DFT results

When Cr on Hf's site in HfZrO4 (space group Pc) (polar orthorhombic phase, Hf and Zr in alternate (001) planes, charge 0, spin 1, about C1 symmetry) is calculated with DD-PBE0 on HSE06 geometries, the spin population summed over all Cr atoms is 2.05 electrons, the spin population summed over all Hf atoms is 0.01 electrons, the spin population summed over all O atoms is -0.07 electrons and the spin population summed over all Zr atoms is 0.02 electrons.